First-principles data

Q: What does mBEEF give for BaCaAg2Sn2 [Imm2]?
A: The DOS within ~0.2 eV of E_F is 0.273 states/eV per atom.

Task: estimate the GW (G0W0 from r2SCAN) result for BeCd3S2Se2 [R3m] (biaxially strained by +1% in the (10-10) plane).
Answer: calculated band gap 1.82 eV

Task: estimate the PET-MAD-S 1.6 (machine-learned potential) result for Ba4S3O [C2/m].
Answer: compression modulus 45 GPa

Task: estimate the PET-MAD-S 1.6 (machine-learned potential) result for Ga4NAs2P [P3m1].
Answer: formation enthalpy -0.27 eV/atom

Q: What does TM give for Nb5TaSn2 [P-4m2]?
A: The DOS within ~0.2 eV of E_F is 1.235 states/eV per atom.

Q: What does HSE12s give for Ba2P [Pnnm]?
A: The lowest zone-centre optic mode frequency (negative when imaginary) is 19.93 1/cm.

Task: estimate the rVV10 result for antimonselite (Sb2Se3) (biaxially strained by -3% in the (010) plane).
Answer: calculated band gap 0.61 eV
Experiment gives unstrained Sb2Se3 (orthorhombic, Pnma) a band gap of 1.2 eV (0 K, approximate).

Task: estimate the r2SCAN0 result for In2CH2 [P-3m1].
Answer: calculated smallest direct gap 2.730 eV

Q: What does PET-OMAD-S (machine-learned potential) give for Ba2As [Fm-3m]?
A: The longitudinal sound speed in the polycrystalline material is 3.519 km s⁻¹, the shear sound speed (polycrystalline) is 2.135 km s⁻¹ and the Debye temperature from elastic constants is 207.8 K.

Q: What does r2SCAN+SOC give for TaNbMo10 [C2/m]?
A: The DOS within ~0.4 eV of E_F is 0.501 states/eV per atom.

Task: estimate the PET-OMat-S (machine-learned potential) result for BaMgZrSe4 [P4/nbm] (remark: without LO-TO splitting).
Answer: maximum zone-center phonon frequency (no LO-TO splitting) 323 1/cm

Q: What does HSE06 hybrid DFT give for CuInSiTe4 [I-4]?
A: The average volume per atom is 31.9 Å^3/atom.